When tetragonal AuPb<sub>3</sub>(100) (space group No. 121) (9.0 Å thick film) is calculated with HSE12s, the mean density of states in a window of roughly ±0.2 eV centred on E<sub>F</sub> is 0.440 states/eV per atom.

When monoclinic CoHf<sub>2</sub>Sn(100) (space group No. 11) (16.3 Å thick film) is calculated with HSEsol, the mean density of states in a window of roughly ±0.2 eV centred on E<sub>F</sub> is 0.509 states/eV per atom.